First-principles data

| Compound | Space group | Functional | Mixing energy relative to K2CdGeSe4 and K2CdGeS4 in the I-42m structure [meV/atom] |
|---|---|---|---|
| monoclinic K2CdGeSe3S | Cm | r²SCAN | 3.199 |
| monoclinic K2CdGeSeS3 | Cm | HSE06 | 3.367 |